Computed values

According to r2SCAN+rVV10, the removal of one surface atom as SiF4(g) on (0001) surface of β-Si3N4 at initial F and NH coverages of 6.0 and 6.0 nm⁻², respectively, after substitution of 3 F for each of 4.0 N atoms per nm² (periodic surface cell, 1.50 nm² in area) (remark: not checked against measurements; a rebuilt layer, which a real surface needn't reach; an upper bound) has a removal energy (at the easiest site found, with any ligands taken from the surface) of 0.83 eV.